When the gas-phase reaction SiF4(C2H4) → SiF4 + C2H4 is calculated with PBE0-D3(BJ) (remark: a ligand is only loosely held), the reactant Si-C distance to the leaving group is 3.629 Å, the Wiberg-Mayer bond order to the leaving group (total) is 0.00, the atoms-in-molecules (AIM) charge on the leaving ligand in the reactant is 0.02 e and the electronic dissociation energy to unrelaxed fragments is 11 kJ mol⁻¹. When the loss of one H atom from adsorbed CH3CH2CH2CH to the Co/Si-terminated CoSi(100) surface, leaving CH3CH2CH2C* and H* is calculated with harmonic transition-state theory on RPBE//rev-vdW-DF2, the log10 of the forward rate constant in s⁻¹ at 200 °C is 4.7, the log10 of the forward rate constant in s⁻¹ at 300 °C is 6.2, the log10 of the forward rate constant in s⁻¹ at 400 °C is 7.3 and the log10 of the backward rate constant in site⁻¹ s⁻¹ at 300 °C and unit coverages is 10.4. We ran transition-state theory with Eckart tunneling on PBE0-D3(BJ)//ωB97X-D3(BJ) on the gas-phase ligand exchange Pt(MeCp)(CH3)3 + AlH3 → PtH(CH3)3 + AlH2(MeCp) (remark: not checked against measurements; the pair may be trapped as a complex) and found that its log10 of the high-pressure-limit rate constant (cm³ molecule⁻¹ s⁻¹) at 100 °C is -17.7, its log10 of the high-pressure-limit rate constant (cm³ molecule⁻¹ s⁻¹) at 200 °C is -15.4, its log10 of the high-pressure-limit rate constant (cm³ molecule⁻¹ s⁻¹) at 300 °C is -14.5 and its log10 of the high-pressure-limit rate constant (cm³ molecule⁻¹ s⁻¹) at 400 °C is -14.3. When the band of the umbrella of CH3 bonded to N (mixed with the antisymmetric deformation of CH3 bonded to Si; 2 modes per cell) at the reacting site after the step SiMe3(NMe2) → SiMe3* + NMe2* on bare buckled-dimer Si(100)-p(2×2) surface (cell covering 1.2 square nanometres) is calculated with r²SCAN+rVV10 (remark: the product may have lower forms), the harmonic freq. (intensity-weighted avg.) is 1454 cm^-1 and the harmonic wavenumber with deuterium substituted for hydrogen is 1120 cm^-1.